With DFT-HSE06, we obtain for La on the Al site in monoclinic Al7GaN8 in Cm (ordered alloy, Wyckoff position 2a, coordinated by 4 N at an average distance of 1.90 Å) a d_min(La–N), q = +1 of 2.25 angstrom, a La off-site displacement, q = +1 of 0.16 angstrom, a d_min(La–N), q = 0 of 2.26 angstrom and a La off-site displacement, q = 0 of 0.01 angstrom.
Calculations on La on the Si site in α-trisilicon tetranitride (Wyckoff 6c, CN = 4 (N), d_avg = 1.74 Å) with DD-RSH-CAM (remark: this charge state isn't settled) yield a d_min(La–N), q = +3 of 2.33 angstrom, a La off-site displacement, q = +3 of 2.26 angstrom, a d_min(La–N), q = +2 of 2.32 angstrom, a La off-site displacement, q = +2 of 2.23 angstrom, a d_min(La–N), q = 0 of 2.34 angstrom and a La off-site displacement, q = 0 of 2.18 angstrom.
With DD-RSH-CAM, we obtain for La on Y's site in YAl3N4 in Cm (an ordered alloy) a d_min(La–N), q = +2 of 2.21 angstrom, a La off-site displacement, q = +2 of 0.31 angstrom, a d_min(La–N), q = +1 of 2.19 angstrom, a La off-site displacement, q = +1 of 0.17 angstrom, a d_min(La–N), q = 0 of 2.22 angstrom and a La off-site displacement, q = 0 of 0.03 angstrom.
With DD-RSH-CAM, we obtain for La on Ga's site in wurtzite GaN in P63mc a d_min(La–N), q = +1 of 2.24 angstrom, a La off-site displacement, q = +1 of 0.21 angstrom, a d_min(La–N), q = 0 of 2.25 angstrom and a La off-site displacement, q = 0 of 0.03 angstrom.